DFT results

crystal & case & functional & remark & quadrupole coupling C_Q of ⁶⁷Zn [MHz] & field-gradient asymmetry η \\
\hline
non-crystalline InGaZnO4 formed by cooling at 270 kelvin per picosecond & Zn atom (bonded to 4 O at 1.95 to 2.02 Å), melt-quench model no. 3, without defects & DFT (r2SCAN) & such values missed their lab check; a learned potential made the glass & -21.2 & 0.53 \\